Crystal; Symmetry; System; Theory; Remark; Adsorption energy of C by BEEF-vdW [eV]
Mo3InSe3; P63/m; (10-10) face, slab: large; BEEF-vdW, on RPBE's structures; relaxed again to a volume 9% larger than its try's; 3.28